With DD-r2SCAN, we obtain for Mn at the Zn position in zinc blende ZnTe (most stable geometry for each charge state) (remark: not checked against measurements) a relaxation volume (charge 0) of 7.1 Å³, a slope of the formation energy with tensile biaxial strain in the (001) plane (charge 0) of -21 meV/% and a slope of the formation energy with tensile strain under uniaxial stress along [110] (charge 0) of -10 meV/%.
With r²SCAN, we obtain for Ni at the Zn position in sphalerite (zinc sulfide) (most stable geometry for each charge state) (remark: not checked against measurements) a relaxation volume (charge 0) of -2.9 Å³, a slope of the formation energy with tensile biaxial strain in the (001) plane (charge 0) of 12 meV/%, a slope of the formation energy with tensile strain under uniaxial stress along [110] (charge 0, minimum over orientations) of -3 meV/% and a slope of the formation energy with tensile strain under uniaxial stress along [110] (charge 0, maximum over orientations) of 15 meV/%.
With DD-r2SCAN, we obtain for Nb on Hf's site next to a vacancy of O in monoclinic HfO2 in P21/c (in its lowest form at each charge) (remark: not checked against measurements) a relaxation volume (charge 0) of -2.5 Å³.
Calculations on the complex formed by F at the O position and an O-site vacancy in zircon-type ZrSiO4 (most stable geometry for each charge state) with DD-r2SCAN (remark: not checked against measurements) yield a relaxation volume (charge +1, Fermi level at the valence band top) of -2.7 Å³, a relaxation volume (charge +1, Fermi level at the conduction band bottom) of 1.6 Å³, a slope of the formation energy with tensile biaxial strain in the (001) plane (charge +1, Fermi level at the valence band top) of 36 meV/%, a slope of the formation energy with tensile strain under uniaxial stress along [100] (charge +1, Fermi level at the valence band top, minimum over orientations) of -18 meV/% and a slope of the formation energy with tensile strain under uniaxial stress along [100] (charge +1, Fermi level at the valence band top, maximum over orientations) of 53 meV/%.
With r²SCAN, we obtain for In on Sn's site next to Sb on Sn's site in rutile SnO2 in P42/mnm (in its lowest form at each charge) (remark: not checked against measurements) a relaxation volume (charge 0) of 1.2 Å³, a slope of the formation energy with tensile biaxial strain in the (001) plane (charge 0) of -14 meV/% and a slope of the formation energy with tensile strain under uniaxial stress along [100] (charge 0) of -3 meV/%.
With HSE06, we obtain for the complex formed by vanadium at the Si position and F at an interstitial site in 4H-silicon carbide in P6_3mc (most stable geometry for each charge state) (remark: not checked against measurements) a relaxation volume (charge -1, Fermi level at the valence band top) of 12.2 Å³, a relaxation volume (charge -1, Fermi level at the conduction band bottom) of 11.9 Å³, a slope of the formation energy with tensile biaxial strain in the (001) plane (charge -1, Fermi level at the valence band top) of -293 meV/%, a slope of the formation energy with tensile strain under uniaxial stress along [100] (charge -1, Fermi level at the valence band top, minimum over orientations) of -126 meV/% and a slope of the formation energy with tensile strain under uniaxial stress along [100] (charge -1, Fermi level at the valence band top, maximum over orientations) of -96 meV/%.
With DD-r2SCAN, we obtain for the complex formed by Mn at the Ga position and interstitial N in alpha-gallium nitride (most stable geometry for each charge state) (remark: not checked against measurements) a relaxation volume (charge -1, Fermi level at the valence band top) of 11.6 Å³, a relaxation volume (charge -1, Fermi level at the conduction band bottom) of 5.5 Å³, a slope of the formation energy with tensile biaxial strain in the (001) plane (charge -1, Fermi level at the valence band top) of -236 meV/%, a slope of the formation energy with tensile strain under uniaxial stress along [100] (charge -1, Fermi level at the valence band top, minimum over orientations) of -104 meV/% and a slope of the formation energy with tensile strain under uniaxial stress along [100] (charge -1, Fermi level at the valence band top, maximum over orientations) of -67 meV/%.
Calculations on the complex formed by La at the Zr position and Si at the Hf position in ordered Hf0.5Zr0.5O2 in Pc (chemically ordered alloy, most stable configuration at every charge state) with DD-r2SCAN (remark: not checked against measurements) yield a relaxation volume (charge -1, Fermi level at the valence band top) of 15.3 Å³, a relaxation volume (charge -1, Fermi level at the conduction band bottom) of 13.2 Å³, a slope of the formation energy with tensile biaxial strain in the (001) plane (charge -1, Fermi level at the valence band top) of -326 meV/% and a slope of the formation energy with tensile strain under uniaxial stress along [100] (charge -1, Fermi level at the valence band top) of -101 meV/%.
Calculations on migration of the He interstitial in trinickel silicide in Pm-3m (at the highest-energy saddle point for 3D diffusion, He coordinated by 1 Ni and 1 Si) with r²SCAN (remark: rough, from a coarse k-mesh) yield a relaxation volume of 10.4 Å³.
Calculations on the complex formed by Mg at the Al position and Ti at the Al position in wurtzite aluminum nitride in P6_3mc (most stable geometry for each charge state) with r²SCAN (remark: not checked against measurements) yield a relaxation volume (charge 0) of 7.3 Å³, a slope of the formation energy with tensile biaxial strain in the (001) plane (charge 0) of -196 meV/% and a slope of the formation energy with tensile strain under uniaxial stress along [100] (charge 0) of -70 meV/%.
Calculations on the complex formed by Ga at the Zr position and F at an interstitial site in monoclinic zirconia (most stable geometry for each charge state) with r²SCAN (remark: not checked against measurements) yield a relaxation volume (charge -2, Fermi level at the valence band top) of -1.6 Å³, a relaxation volume (charge -2, Fermi level at the conduction band bottom) of -1.9 Å³, a slope of the formation energy with tensile biaxial strain in the (001) plane (charge -2, Fermi level at the valence band top) of 95 meV/% and a slope of the formation energy with tensile strain under uniaxial stress along [100] (charge -2, Fermi level at the valence band top) of 41 meV/%.
With DD-r2SCAN, we obtain for the complex formed by Ca at the Ga position and Ge at the Ga position in monoclinic gallium oxide (most stable geometry for each charge state) (remark: not checked against measurements) a relaxation volume (charge +1, Fermi level at the valence band top) of 12.2 Å³ and a relaxation volume (charge +1, Fermi level at the conduction band bottom) of 19.3 Å³.
With GGA-PBEsol, we obtain for Ge at an interstitial site in calcium fluoride in Fm-3m (lowest-energy structure on the migration pathway) (remark: depends on the cell's size; not checked against measurements) a relaxation volume (charge +2, Fermi level at the valence band top) of 23.2 Å³ and a relaxation volume (charge +2, Fermi level at the conduction band bottom) of 44.8 Å³.
Calculations on Ga on Ge's site next to P on Ge's site in diamond-cubic Ge in Fd-3m (in its lowest form at each charge) with r²SCAN yield a relaxation volume (charge 0) of -4.4 Å³, a slope of the formation energy with tensile biaxial strain in the (001) plane (charge 0) of 25 meV/% and a slope of the formation energy with tensile strain under uniaxial stress along [110] (charge 0) of 12 meV/%.
Calculations on the complex formed by N at the O position and N at the O position in alpha-quartz germanium dioxide in P3_121 (most stable geometry for each charge state) with DD-r2SCAN (remark: the pair may not be bound; not checked against measurements) yield a relaxation volume (charge -2, Fermi level at the valence band top) of 3.0 Å³, a relaxation volume (charge -2, Fermi level at the conduction band bottom) of -12.1 Å³, a slope of the formation energy with tensile biaxial strain in the (001) plane (charge -2, Fermi level at the valence band top) of -17 meV/% and a slope of the formation energy with tensile strain under uniaxial stress along [100] (charge -2, Fermi level at the valence band top) of -6 meV/%.
With HSE06, we obtain for the complex formed by S at the O position and a Si-site vacancy in quartz (silica) in P3_221 (most stable geometry for each charge state) (remark: not checked against measurements) a relaxation volume (charge +2, Fermi level at the valence band top) of -13.6 Å³, a relaxation volume (charge +2, Fermi level at the conduction band bottom) of 20.0 Å³, a slope of the formation energy with tensile biaxial strain in the (001) plane (charge +2, Fermi level at the valence band top) of 46 meV/%, a slope of the formation energy with tensile strain under uniaxial stress along [100] (charge +2, Fermi level at the valence band top, minimum over orientations) of -10 meV/% and a slope of the formation energy with tensile strain under uniaxial stress along [100] (charge +2, Fermi level at the valence band top, maximum over orientations) of 70 meV/%.
Calculations on migration of the H interstitial in cobalt disilicide in Fm-3m (at the highest-energy saddle point for 3D diffusion, H coordinated by 2 Co and 2 Si) with r²SCAN (remark: rough, from a coarse k-mesh) yield a relaxation volume of 3.3 Å³.
With HSE06, we obtain for the complex formed by Mg at the B position and a N-site vacancy in zinc blende boron nitride (most stable geometry for each charge state) (remark: not checked against measurements) a relaxation volume (charge 0) of 5.8 Å³, a slope of the formation energy with tensile biaxial strain in the (001) plane (charge 0) of -228 meV/%, a slope of the formation energy with tensile strain under uniaxial stress along [110] (charge 0, minimum over orientations) of -129 meV/% and a slope of the formation energy with tensile strain under uniaxial stress along [110] (charge 0, maximum over orientations) of -102 meV/%.
With HSE06, we obtain for the complex formed by Be at the In position and a P-site vacancy in zinc blende indium phosphide (most stable geometry for each charge state) a relaxation volume (charge +2, Fermi level at the valence band top) of 4.0 Å³, a relaxation volume (charge +2, Fermi level at the conduction band bottom) of 32.4 Å³, a slope of the formation energy with tensile biaxial strain in the (001) plane (charge +2, Fermi level at the valence band top) of -16 meV/%, a slope of the formation energy with tensile strain under uniaxial stress along [110] (charge +2, Fermi level at the valence band top, minimum over orientations) of -22 meV/% and a slope of the formation energy with tensile strain under uniaxial stress along [110] (charge +2, Fermi level at the valence band top, maximum over orientations) of 6 meV/%.
With DD-r2SCAN, we obtain for Ti at the Al position in cubic aluminum arsenide (most stable geometry for each charge state) (remark: not checked against measurements) a relaxation volume (charge -1, Fermi level at the valence band top) of 9.4 Å³, a relaxation volume (charge -1, Fermi level at the conduction band bottom) of 12.3 Å³, a slope of the formation energy with tensile biaxial strain in the (001) plane (charge -1, Fermi level at the valence band top) of -48 meV/% and a slope of the formation energy with tensile strain under uniaxial stress along [110] (charge -1, Fermi level at the valence band top) of -24 meV/%.
With HSE06, we obtain for Sb at the Ga position in zinc blende gallium phosphide (most stable geometry for each charge state) (remark: not checked against measurements) a relaxation volume (charge +2, Fermi level at the valence band top) of 13.4 Å³, a relaxation volume (charge +2, Fermi level at the conduction band bottom) of 7.0 Å³, a slope of the formation energy with tensile biaxial strain in the (001) plane (charge +2, Fermi level at the valence band top) of -84 meV/% and a slope of the formation energy with tensile strain under uniaxial stress along [110] (charge +2, Fermi level at the valence band top) of -41 meV/%.
Calculations on the complex formed by Al at the Si position and C at the N position in beta-silicon nitride in P6_3/m (most stable geometry for each charge state) with DD-r2SCAN (remark: not checked against measurements) yield a relaxation volume (charge 0) of 5.3 Å³, a slope of the formation energy with tensile biaxial strain in the (001) plane (charge 0) of -315 meV/%, a slope of the formation energy with tensile strain under uniaxial stress along [100] (charge 0, minimum over orientations) of -108 meV/% and a slope of the formation energy with tensile strain under uniaxial stress along [100] (charge 0, maximum over orientations) of -66 meV/%.
With r²SCAN, we obtain for Ar at a vacancy trap on the Ir sublattice of IrAl in Pm-3m (argon with 8 Al and 6 Ir in its coordination shell) (remark: the real crystal is probably full of vacancies, unlike this ideal one; rough, from a coarse k-mesh) a relaxation volume of 9.5 Å³.
Calculations on P on Se's site in zinc-blende ZnSe in F-43m (in its lowest form at each charge) with DD-r2SCAN (remark: not checked against measurements) yield a relaxation volume (charge 0) of -3.6 Å³, a slope of the formation energy with tensile biaxial strain in the (001) plane (charge 0) of 12 meV/%, a slope of the formation energy with tensile strain under uniaxial stress along [110] (charge 0, minimum over orientations) of -8 meV/% and a slope of the formation energy with tensile strain under uniaxial stress along [110] (charge 0, maximum over orientations) of 20 meV/%.
With r²SCAN, we obtain for Cr at the Ga position in zinc blende gallium arsenide (most stable geometry for each charge state) a relaxation volume (charge +1, Fermi level at the valence band top) of 0.5 Å³, a relaxation volume (charge +1, Fermi level at the conduction band bottom) of 18.2 Å³, a slope of the formation energy with tensile biaxial strain in the (001) plane (charge +1, Fermi level at the valence band top) of -2 meV/% and a slope of the formation energy with tensile strain under uniaxial stress along [110] (charge +1, Fermi level at the valence band top) of -1 meV/%.
With r²SCAN, we obtain for migration of the C interstitial in zirconium disilicide in Cmcm (top saddle of the [001] path, C neighbours: 2 Si, 1 Zr, Si relaxed off ideal sites) (remark: rough, from a coarse k-mesh) a relaxation volume of 11.5 Å³.
Calculations on P trapped at a vacancy in Co in P63/mmc (ferromagnetic, P next to 12 Co) with RPBE (remark: rough, from a coarse k-mesh) yield a relaxation volume of -1.9 Å³.
Calculations on N at an interstitial site in tantalum disilicide in P6_222 (N at its preferred site, with 2 Si and 1 Ta in its coordination shell) with r²SCAN (remark: rough, from a coarse k-mesh) yield a relaxation volume of 10.2 Å³.
With r²SCAN, we obtain for He at a vacancy trap on the N sublattice of tungsten mononitride in Pm-3m (He coordinated by 5 N) (remark: rough, from a coarse k-mesh) a relaxation volume of 1.6 Å³.
With DD-r2SCAN, we obtain for the complex formed by N at the O position and Sn at the In position in cubic indium oxide (most stable geometry for each charge state) (remark: not checked against measurements) a relaxation volume (charge +1, Fermi level at the valence band top) of 0.4 Å³ and a relaxation volume (charge +1, Fermi level at the conduction band bottom) of 6.1 Å³.
Calculations on the complex formed by Al at the Si position and Ti at the Hf position in hafnon (hafnium silicate) (most stable geometry for each charge state) with HSEsol (remark: not checked against measurements) yield a relaxation volume (charge -1, Fermi level at the valence band top) of -1.9 Å³, a relaxation volume (charge -1, Fermi level at the conduction band bottom) of -5.5 Å³, a slope of the formation energy with tensile biaxial strain in the (001) plane (charge -1, Fermi level at the valence band top) of 132 meV/%, a slope of the formation energy with tensile strain under uniaxial stress along [100] (charge -1, Fermi level at the valence band top, minimum over orientations) of 59 meV/% and a slope of the formation energy with tensile strain under uniaxial stress along [100] (charge -1, Fermi level at the valence band top, maximum over orientations) of 65 meV/%.
Calculations on the complex formed by Hf at the Al position and Hf at the Al position in sapphire (alumina) (most stable geometry for each charge state) with HSE06 (remark: not checked against measurements) yield a relaxation volume (charge +1, Fermi level at the valence band top) of 21.2 Å³ and a relaxation volume (charge +1, Fermi level at the conduction band bottom) of 29.4 Å³.